{"compound": "melanothallite (Cu₂OCl₂)", "system": "at 600 kelvin", "method": "r2SCAN", "lattice thermal conductivity κL in the a direction [W m⁻¹ K⁻¹]": 1.9, "b-axis lattice thermal conductivity [W m⁻¹ K⁻¹]": 2.7, "c-axis phonon thermal conductivity kph [W m⁻¹ K⁻¹]": 1.2}
{"compound": "lithium scandium sulfide LiScS₂", "space_group": "No. 166", "method": "r2SCAN+SOC", "ni(900 K) [cm⁻³]": 2.3e+15}
{"compound": "cadmium beryllium oxide CdBeO₂", "space_group": "No. 122", "method": "r2SCAN", "slope of ω(P) for the highest-energy phonon [cm-1/GPa]": 7.8, "mode Grüneisen parameter γ of the highest optical phonon": 1.63, "lowest Grüneisen parameter among modes from 50 cm-1 upward": 0.17, "B0 [GPa]": 145}
{"compound": "lanthanum gallium iridium oxide LaGaIrO₆", "space_group": "No. 163", "method": "r2SCAN", "formation energy per atom [eV atom⁻¹]": -2.0}